Calculations on an O atom (bonded to 1 Ga and 2 Zn; to 1 Ga and 3 Zn without the defect; 2.63 Å from the defect) at an O vacancy holding one H (charge -1; as H on metal; the missing O was bonded to 2 Ga and 2 Zn; nearest metals Zn at 1.3 Å, Zn at 1.6 Å, Ga at 2.3 Å, In at 2.8 Å and Ga at 3.2 Å) in InGaZnO4 quenched into the amorphous state at 3 K ps⁻¹ with LAK on r2SCAN geometries (remark: such values missed their lab check; a learned potential made the glass; it may ionize in a larger cell; metals trap two of the electrons, and in HSE06 such forms are almost never as stable as charge +1) yield a ¹⁷O quadrupolar coupling constant C_Q of -2.94 MHz.